Calculated properties

Within HSE06, ZrSi<sub>4</sub>C<sub>2</sub>Ge<sub>3</sub> (#44) is found to have a frequency of the lowest Γ-point optical mode (negative values denote imaginary frequencies) of 86.28 cm-1.
Within SevenNet-l3i5+D3(BJ) (machine-learned potential), Mo<sub>2</sub>WS<sub>5</sub>Te (#156) ((0001) plane strained biaxially by +1%) is found to have a frequency of the lowest Γ-point optical mode (negative values denote imaginary frequencies) of 17.33 cm-1.